We ran RPBE//r2SCAN+rVV10 on the removal of one surface atom as SrF2(g) on hydroxylated tetragonal SrTiO3(001) surface with SrO termination in reconstructed form, carrying OH that bridge two Sr and lattice OH, after 3.3 OH per nm² were exchanged for F (1.21 nm² supercell) (remark: not checked against measurements; an upper bound) and found that its lowest removal energy found among the sites, with any ligands supplied by the surface is 2.96 eV. We ran HSE06-D3(BJ)//r2SCAN+rVV10 on the etch step (*N)SiF3 + HF(g) + NH3(g) → *NH + NH3(g) + SiF4(g) (HF breaking the last Si-N back bond, with NH3 as the proton's relay; once the site has reacted with 2 HF) on amorphous Si3N4 functionalized with NH2 (4.3/nm²) and NH (4.3/nm²) (reaction site: Si, initial bonds to F: 1.58, 1.58 and 1.58 Å, to N: 1.67 Å, bond broken: 1.67 Å, cell area: 1.16 nm²) (remark: r2SCAN+rVV10 missed its lab check on barriers; its edge-sharing tetrahedra may be unusually reactive; one patch of a glass that a learned potential made; one site of one small amorphous model; the surface is metastable, as it has a lower form) and found that its E_a (from the adsorbed state) is 0.72 eV, its relative TS energy (separated reactants = 0) is -0.55 eV, its reverse barrier from an intermediate is 0.46 eV and its effective activation energy E_a,eff (largest rise from any state to any subsequent state, desorption included) is 1.30 eV. We ran RPBE//rev-vdW-DF2 on N2O* dissociation to N2* + O* on Cl/Rh(111) with 6.0 Cl atoms/nm² (supercell area of 1.01 nm²) and found that its activation energy (E_a) relative to the adsorbed reactant state is 0.92 eV, its reverse activation barrier from the separately adsorbed products is 2.64 eV, its energy of the activated complex relative to the reactant in the gas phase is 0.97 eV and its ΔΔE_TS (covered − clean, each vs. gas phase) is 0.58 eV. When a substrate-free HfO2 film with a thickness of 10 cation layers, cut parallel to the (111) plane of the polar Pca21 crystal (P ∥ c, OH⁻(ads) on the P+ face and H⁺(ads) on the P− face, 1 of each per 45 Å² cell) is calculated with LDA on r2SCAN+rVV10 geometries (remark: not checked against measurements; sensitive to the arrangement of H), the vacuum level on the side the polarization points toward minus that on the opposite side is 0.73 eV.